Mg5Ag5Ga2 [No. 12] by r²SCAN → electric field gradient Vzz at Ga -4.53 ×10²¹ V/m², gallium electric field gradient (EFG) asymmetry parameter 0.09, Ga NQCC (absolute value) 18.7 MHz, highest Ga NQR frequency 9.38 MHz
α-Bi2O2(SeO3) [No. 39] by r²SCAN+rVV10 → electric field gradient Vzz at Se -34.5 ×10²¹ V/m², selenium electric field gradient (EFG) asymmetry parameter 0.07
Sc6Ge2PS3 [No. 12] by r²SCAN → electric field gradient Vzz at Ge -1.33 ×10²¹ V/m², germanium electric field gradient (EFG) asymmetry parameter 0.53, Ge NQCC (absolute value) 6.32 MHz, highest Ge NQR frequency 1.03 MHz, electric field gradient Vzz at P -0.35 ×10²¹ V/m², phosphorus electric field gradient (EFG) asymmetry parameter 0.97
K2ZrTe3 [No. 14] by r²SCAN+rVV10 → electric field gradient Vzz at Zr -2.83 ×10²¹ V/m², zirconium electric field gradient (EFG) asymmetry parameter 0.49, Zr NQCC (absolute value) 12.1 MHz, highest Zr NQR frequency 3.47 MHz